DFT results

Formula  Symmetry  Case  experimental value  Functional  Result
CrPS<sub>4</sub>  -  sheet, both in-plane lattice constants changed by +0.5%  -  GGA-PBE  ionization potential 5.82 eV
CaBi<sub>2</sub>O<sub>4</sub>  Imma, no. 74  -  -  GGA-PBE  relative energy E<sub>rel</sub> (reference: R3m structure) -22.34 meV atom⁻¹
SrRuO3  I4/mcm  -2.4% uniaxial strain along [100]  unstrained SrRuO3 (Pnma): band gap = 0 eV (a metal, no gap)  AM05  calculated electronic band gap 0.00 eV
Zn<sub>3</sub>CdS<sub>3</sub>Se  Amm2, no. 38  -  -  Stillinger-Weber (force field)  bulk modulus 80 GPa